Computed values

Calculations on Ti5FeIr6 (space group Immm) with r2SCAN yield a calculated band gap of 0.00 eV.